Computed values

Calculations on a surface Mo atom (bonded to 10 Mo, and to C of the adsorbate; level with the adsorbate-free surface's top heavy atom) beside the adsorbed product of the step Ru(dmbd)(CO)3 → Ru(dmbd)(CO)2* + CO* (dmbd = 2,3-dimethylbutadiene) on adsorbate-free Mo(110) (coverage 0.89 per nm²) with RPBE ΔSCF on r2SCAN+rVV10 geometries (remark: its lab check passed, but had no case like this; the product may have lower forms) yield a Mo 3d5/2 core-level binding energy relative to E_F (calibrated against one experimental peak) of 227.73 eV and a binding energy offset of the molybdenum 3d5/2 photoemission peak from the substrate's own peak of -0.16 eV.